* hydroxylated (101) face of α-cristobalite SiO<sub>2</sub> with 4.9 OH nm⁻² present as single silanols, band of the O-H stretch of weakly hydrogen-bonded OH bonded to Si (2 modes per cell) at the reacting site before the step O-SiMe3* + [AlMe2(OiPr)]2 → O-Al2Me3(OiPr)2* + SiMe4 (earlier: SiMe3(NMe2) binds at O-H and loses NMe2 as HNMe2), 1.6 nm² surface cell: PBEsol (remark: not checked against measurements) infrared intensity (per cell, field normal to the surface) 1.7 km/mol